Computed values

Formula	Symmetry	Case	Functional	Remark	Result
zinc-blende SiGe	F-43m	technetium substitutional on silicon, atomically ordered alloy, net magnetization 2 μB/cell (q = +1), 1 μB/cell (q = 0)	DD-r2SCAN	such values missed their lab check	emission width at 0 K (electron capture at charge +1) 0.10 eV
monoclinic HfO2	P21/c	F on O's site next to a vacancy of O, on the O site with 3 Hf neighbours at a mean 2.08 Å and the O site with 3 Hf neighbours at a mean 2.08 Å, net spin 0 μB at charge +3 and 1 μB at charge +2	HISS	the pair isn't bound at some charges; the host also self-traps holes; such values missed their lab check	emission width at 0 K (hole capture at charge +2) 0.54 eV